Computed values

1. PtZnGe [#62], wavelength: 633, thickness: 10: PBEsol, for the best-conducting or the mean polarisation (remark: above a zero of ε1 at 2.81 eV that is too damped to count) lowest plasmon energy for the most conductive or the average polarisation 15.70 eV
2. CaZn2 [#74]: r2SCAN, for the best-conducting or the mean polarisation lowest plasmon energy for the most conductive or the average polarisation 11.88 eV
3. CsKAu [Pnma]: r2SCAN, for the best-conducting or the mean polarisation lowest plasmon energy for the most conductive or the average polarisation 2.29 eV
4. Hf2TiN2Cl2 [#160]: r2SCAN+rVV10, for the best-conducting or the mean polarisation lowest plasmon energy for the most conductive or the average polarisation 3.54 eV
5. Hf2CuGaSb2 [#115]: r2SCAN+rVV10, for the best-conducting or the mean polarisation lowest plasmon energy for the most conductive or the average polarisation 16.95 eV
6. SrPt3B2 [#191]: r2SCAN, for the best-conducting or the mean polarisation lowest plasmon energy for the most conductive or the average polarisation 3.66 eV
7. TlCu2Te2 [I4/mmm]: r2SCAN, for the best-conducting or the mean polarisation lowest plasmon energy for the most conductive or the average polarisation 1.51 eV
8. BaCd2Pb2 [#139]: r2SCAN, for the best-conducting or the mean polarisation lowest plasmon energy for the most conductive or the average polarisation 9.34 eV